First-principles data

Mg3Zn4S7 (Cm), neutral F interstitial, 42-atom cell, from the pure elements; DFT-r2SCAN; defect formation enthalpy ΔHf -2.18 eV
Sc7Hf2 (P-31m), neutral H interstitial, 27-atom cell, Sc-rich; SevenNet-0 (machine-learned potential); defect formation enthalpy ΔHf -1.05 eV
Hf4ZrSe6Te4 (P3m1), neutral Te vacancy (site 3 of 4), 45-atom cell, from the pure elements; SevenNet-0 (machine-learned potential) (remark: doubtful: it includes the strain energy of another functional's geometry); defect formation enthalpy ΔHf 1.75 eV
rhombohedral thallium indium iodide (TlIn4I5) (R-3m, rhombohedral), In(I)⁰ center (site 1 of 3), supercell size: 30 atoms, reference: pure elements; vdW-DF2 (remark: doubtful: it includes the strain energy of another functional's geometry); defect formation enthalpy ΔHf 3.33 eV
tetragonal Ba-Pt-Zn compound BaPt2Zn2 (I4/mmm, tetragonal), H(i)⁰ center, supercell size: 25 atoms, reference: pure elements; DFT-r2SCAN; defect formation enthalpy ΔHf -0.27 eV
tetragonal In3PAsSb (P-4m2, tetragonal), P(As)⁰ center, supercell size: 24 atoms, reference: pure elements; DFT-HSE06 (remark: doubtful: it includes the strain energy of another functional's geometry); defect formation enthalpy ΔHf 0.13 eV
monoclinic ordered In0.5Ga0.5Se0.625Te0.375 (Pm, monoclinic), Ga(In)⁰ center (site 1 of 4), supercell size: 32 atoms, reference: pure elements; PBEsol+D3(BJ) (remark: doubtful: it includes the strain energy of another functional's geometry); defect formation enthalpy ΔHf -0.01 eV
tetragonal lithium vanadium nitride (Li7VN4) (P42/nmc, tetragonal), Vac(Li)⁰ center (next to 4 Li, 4 N and 2 V), supercell size: 48 atoms, reference: pure elements; MACE-MPA-0 (machine-learned potential); defect formation enthalpy ΔHf 0.71 eV
tetragonal zirconium palladium antimonide (Zr3Pd4Sb4) (I-42m, tetragonal), Zr(Sb)⁰ center (site 1 of 2), supercell size: 33 atoms, reference: pure elements; r2SCAN+SOC (remark: doubtful: it includes the strain energy of another functional's geometry); defect formation enthalpy ΔHf 3.65 eV
hexagonal yttrium nickel silicide (Y2NiSi3) (P6/mmm, hexagonal), B(i)⁰ center, supercell size: 24 atoms, reference: pure elements; r2SCAN-L (remark: doubtful: it includes the strain energy of another functional's geometry); defect formation enthalpy ΔHf 1.38 eV
cubic titanium gallium oxide (Ti6Ga2O) (Fm-3m, cubic), V(O)⁰ center, supercell size: 36 atoms, reference: pure elements; DFT-r2SCAN; defect formation enthalpy ΔHf 6.08 eV
orthorhombic sodium iron selenide (Na2FeSe2) (Ibam, orthorhombic), V(Na)⁰ center, supercell size: 30 atoms, reference: pure elements; DFT-HSE06 (remark: not the ground state; doubtful: the cells may differ in a second way, such as a distortion that only some of them made, so their differences needn't come from the stated change); defect formation enthalpy ΔHf 1.39 eV
bismuth indium telluride (BiIn3Te6), V(In)⁰ center (5-fold site) in a sheet, supercell size: 40 atoms, reference: pure elements; DFT-r2SCAN (remark: doubtful: the cells may differ in a second way, such as a distortion that only some of them made, so their differences needn't come from the stated change); defect formation enthalpy ΔHf 0.95 eV
CaMg2AsSb (P3m1), neutral Ca-on-Mg antisite (4-fold site), 45-atom cell, from the pure elements; DFT (LDA) (remark: doubtful: it includes the strain energy of another functional's geometry); defect formation enthalpy ΔHf -0.44 eV
trigonal Al3Ga3N5As (P3m1, trigonal), V(Al)⁰ center (site 3 of 3), supercell size: 48 atoms, reference: pure elements; SevenNet-0 (machine-learned potential); defect formation enthalpy ΔHf -0.31 eV
tetragonal titanium tantalum nitride (Ti4TaN4) (I4/m, tetragonal), V(Ta)⁰ center, supercell size: 36 atoms, reference: pure elements; MS0 (remark: doubtful: it includes the strain energy of another functional's geometry); defect formation enthalpy ΔHf 1.79 eV
monoclinic barium calcium platinum boride (Ba2CaPt7B2) (C2/m, monoclinic), V(Pt)⁰ center (12-fold site), supercell size: 36 atoms, reference: pure elements; DFT-HSE06 (remark: doubtful: it includes the strain energy of another functional's geometry); defect formation enthalpy ΔHf 1.86 eV
hexagonal Au-Ag-Bi compound Au3Ag2Bi3 (P63/mcm, hexagonal), Ag(Au)⁰ center, supercell size: 32 atoms, reference: pure elements; DFT-r2SCAN (remark: doubtful: the cells may differ in a second way, such as a distortion that only some of them made, so their differences needn't come from the stated change); defect formation enthalpy ΔHf 0.12 eV
monoclinic hafnium titanium niobium silicide (Hf2TiNbSi8) (Pm, monoclinic), V(Si)⁰ center (site 4 of 8), supercell size: 24 atoms, reference: pure elements; DFT-r2SCAN; defect formation enthalpy ΔHf 1.06 eV
BaSrCa2Pt (P4/mmm), neutral B interstitial, 30-atom cell, from the pure elements; MACE-MPA-0 (machine-learned potential); defect formation enthalpy ΔHf 1.29 eV
tetragonal calcium platinum nickel germanide (Ca2Pt3NiGe4) (P-4m2, tetragonal), Ni(Pt)⁰ center (5-fold site), supercell size: 30 atoms, reference: pure elements; DFT-HSE06 (remark: doubtful: it includes the strain energy of another functional's geometry); defect formation enthalpy ΔHf 0.89 eV
hexagonal barium gold tin arsenide (Ba2Au2SnAs) (P-6m2, hexagonal), V(As)⁰ center, supercell size: 24 atoms, reference: pure elements; DFT-PBEsol (remark: doubtful); defect formation enthalpy ΔHf 1.99 eV
double perovskite RuLa2LiO6, Li(La)⁰ center, supercell size: 40 atoms, reference: pure elements; DFT-HSE06 (remark: not the ground state; doubtful: it includes the strain energy of another functional's geometry); defect formation enthalpy ΔHf 8.64 eV
trigonal cadmium mercury zinc sulfide (CdHg3Zn2S6) (P3m1, trigonal), V(S)⁰ center (site 1 of 6), supercell size: 36 atoms, reference: pure elements; optB88-vdW (remark: doubtful: it includes the strain energy of another functional's geometry); defect formation enthalpy ΔHf 1.23 eV
orthorhombic ordered Sr0.5Ca0.5HfO3 (Imm2, orthorhombic), O(i)⁰ center, supercell size: 30 atoms, reference: pure elements; DFT-HSE06 (remark: doubtful: it includes the strain energy of another functional's geometry); defect formation enthalpy ΔHf 1.02 eV
orthorhombic W-Ni compound WNi2 (Immm, orthorhombic), V(W)⁰ center, Ni-rich environment, 27 atoms per supercell; GAM (remark: doubtful: it includes the strain energy of another functional's geometry); defect formation enthalpy ΔHf 2.95 eV
hexagonal barium aluminum germanide (BaAlGe) (P-6m2, hexagonal), V(Ba)⁰ center, supercell size: 24 atoms, reference: pure elements; AM05 (remark: doubtful: it includes the strain energy of another functional's geometry); defect formation enthalpy ΔHf 2.78 eV
tetragonal Mg-Ag-In compound Mg14AgIn (P4/mmm, tetragonal), V(Mg)⁰ center (site 4 of 5), supercell size: 32 atoms, reference: pure elements; DFT-HSE06 (remark: doubtful: it includes the strain energy of another functional's geometry); defect formation enthalpy ΔHf 0.94 eV
trigonal Hf-Co-Ga compound Hf3Co2Ga4 (P3, trigonal), Hf(Ga)⁰ center (12-fold site), supercell size: 27 atoms, reference: pure elements; DFT-HSE06 (remark: doubtful: it includes the strain energy of another functional's geometry); defect formation enthalpy ΔHf 1.20 eV
monoclinic Zr-Cu-Al compound ZrCuAl2 (C2/m, monoclinic), Cu(Al)⁰ center, supercell size: 36 atoms, reference: pure elements; PET-OMAD-S (machine-learned potential); defect formation enthalpy ΔHf 0.40 eV
monoclinic ordered GaTe0.125Se0.375S0.5 (Pm, monoclinic), Ga(Se)⁰ center (site 2 of 3), supercell size: 32 atoms, reference: pure elements; HSE06+D3(BJ) (remark: doubtful: it includes the strain energy of another functional's geometry); defect formation enthalpy ΔHf 3.53 eV
triclinic Al3In3PAs5 (P1, triclinic), Al(i)⁰ center, supercell size: 36 atoms, reference: pure elements; SevenNet-l3i5+D3(BJ) (machine-learned potential); defect formation enthalpy ΔHf 1.75 eV